Computed values

We ran r²SCAN+rVV10 on Br₅RbSnTl₂ (Cmcm) and found that its tin 5s band centre (filled states only, valence band top at zero) is -5.30 eV, its 5p orbital population per Sn atom (occupied states) is 1.6, its 4p orbital population per Br atom (occupied states) is 5.4 and its bromine 4p band centre (filled states only, valence band top at zero) is -2.52 eV.